Computed values

## Y4Ir4Ga (C2/m, No. 12), neutral Y-site vacancy (VY) (7-fold site), 27-atom supercell, referenced to the pure elements
PBEsol results
E_f: 4.05 eV

## NaLiTiTeO6 (R3, No. 146)
r2SCAN results
calculated band gap: 3.29 eV

## L21 ZrRu2Sn, Si substitutional on Sn (SiSn), 1-in-8 replacement
rev-vdW-DF2 results
DOS within ~0.4 eV of EF: 0.234 states/eV per atom

## Ge3Si2C (I-4m2), (100) surface, 3.7 Å film, hydrogen-capped
PBEsol results
EA: 3.50 eV

## Cu2ZnAl2 (P2/c)
r2SCAN+D3(BJ) results
DOS within ~0.4 eV of EF: 0.221 states/eV per atom

## TiMnS4 (P2/m, No. 10), ultrathin sheet, layer number N = 1
BEEF-vdW results
work function φ: 6.05 eV

## RhNi7 (Fm-3m, No. 225), Pt substitutional on Ni (PtNi) (next to 10 Ni and 2 Rh), 1-in-28 replacement
PBEsol results
a-axis length: 7.072 Å
average of the 12 shortest interatomic distances from the doping site: 2.543 Å
volumetric strain based on volume per atom: 1.529 %

## Ca2ScTaO6 (Fm-3m)
PBEsol results
directionally averaged hole effective mass (harmonic mean): 1.251 mₑ
ω_max(Γ) of the simulation cell: 908.6 1/cm